First-principles data

Calculations on BaAlGaB2O7 (space group R3) with SCAN (remark: doubtful: it includes the strain energy of another functional's geometry) yield an energy of mixing from BaGa2B2O7 and BaAl2B2O7 in the R32 structure of -2.999 meV/atom.